DFT results

Task: estimate the a collision-limit estimate on r2SCAN-D4//PBE0-D3(BJ) result for the gas-phase reaction GeH3Et → GeH3 + Et (remark: not checked against measurements).
Answer: log10 of an upper bound on the high-pressure rate constant in s⁻¹ (200 °C) -12.2, log10 of an upper bound on the high-pressure rate constant in s⁻¹ (300 °C) -6.8 and log10 of an upper bound on the high-pressure rate constant in s⁻¹ (400 °C) -3.0

Task: estimate the a collision-limit estimate on r2SCAN-D4//PBE0-D3(BJ) result for the gas-phase reaction HfMe → Hf + Me (remark: not checked against measurements; spin-orbit coupling is treated only roughly).
Answer: log10 of an upper bound on the high-pressure rate constant in s⁻¹ (200 °C) -13.0, log10 of an upper bound on the high-pressure rate constant in s⁻¹ (300 °C) -8.0 and log10 of an upper bound on the high-pressure rate constant in s⁻¹ (400 °C) -4.5